Q: What does r²SCAN give for kononovite (NaMg(SO4)F)?
A: The hull distance is 0.0 meV per atom, the E_coh is 4.64 eV per atom and the density ρ is 2.95 g cm⁻³.

Task: estimate the r²SCAN result for Ba3ZnSb2O9 (No. 194) (remark: without LO-TO splitting).
Answer: highest-frequency Γ mode without LO–TO splitting 754 cm^-1

Task: estimate the r²SCAN result for Be2GeSiAs4 (No. 82).
Answer: highest linear electro-optical (Pockels) coefficient 1.43 pm/V, (n³r)_max 48.1 pm/V and largest electro-optic n³r normalised to the permittivity along the field 4.19 pm/V

Task: estimate the r²SCAN+U and HSE06 result for MnAlF5 (No. 63).
Answer: highest LO frequency of the IR-active modes 759 cm^-1

Task: estimate the r²SCAN result for TmHg (Pm-3m).
Answer: root-mean-square displacement of Tm along one axis at 298 K 0.102 angstrom and root-mean-square displacement of Hg along one axis at 298 K 0.124 angstrom

Q: What does HSE06 with spin–orbit coupling give for LiBeAs (No. 129)?
A: The thermopower S (undoped, a direction, 900 K) is -51 uV/K and the undoped thermopower at 900 K with ∇T along c is 475 uV/K.

Task: estimate the r²SCAN result for cesium lead carbonate fluoride (No. 187) (remark: has imaginary modes).
Answer: softest phonon mode frequency (negative if unstable) -98 cm^-1, highest lattice vibrational frequency 1480 cm^-1 and frequency of the highest longitudinal optical (LO) mode at the Γ point 1480 cm^-1

Task: estimate the r²SCAN+U result for iron chromite (No. 141) (for T = 600 K).
Answer: frequency below which phonons contribute 50% of κL in 100 nm grains 103 cm^-1 and frequency below which phonons contribute 90% of κL in 100 nm grains 312 cm^-1